crystal, system, functional, remark, result
"dissociative electron ionisation of isolated RuO₂(OH)₂ (products: RuO₂(OH), OH⁺, 2 e⁻)", -, CCSD(T)//ωB97X-D3(BJ), not checked against measurements; some of this molecule's thresholds have a large triples correction, thermodynamic threshold energy at 0 K 15.76 eV
an O vacancy near the interface of SiO2 on Si3N4, "5.1 Å into the amorphous SiO2 from interface 1, at a site bonded to 2 Si", HSE06, one site in one model; shallow levels aren't counted; includes a wider rearrangement of the stack, stable charge state at the VBM of amorphous Si₃N₄ 2 e; equilibrium charge state at EF = EC in a-Si₃N₄ 0.00 e
short-circuited MoN(0001)/Pca2_1-HfO₂(001)/MoN(0001) heterostructure with each electrode terminated by its Mo plane, "single-domain film of 8 cation layers, sharp interfaces, MoN (NiAs structure) strained to the film lattice, P relative to cubic fluorite", spin-polarized r2SCAN+rVV10 on geometries relaxed without spin, the same calculation in r2SCAN+rVV10 missed its lab check; the electrode is strained by up to 5.7%; includes any change in the interface's bonding, switching-induced shift of the electron injection barrier (P away from minus toward the electrode) -0.46 eV
amorphous phase of In-Ga-Zn-O with 2:1:3 cation stoichiometry, "O atom (bonded to 2 In and 1 Ga; 3.24 Å from the defect) at an O vacancy holding one H (charge -1; as H on metal; the missing O was bonded to 1 In, 2 Ga and 1 Zn; nearest metals Ga at 1.3 Å, In at 1.7 Å, Zn at 2.7 Å, Ga at 3.1 Å and Zn at 3.3 Å)", HSE06 on r2SCAN geometries, "such values missed their lab check; a learned potential made the glass; metals trap two of the electrons, and in HSE06 such forms are almost never as stable as charge +1", oxygen-17 quadrupolar coupling C_Q 4.72 MHz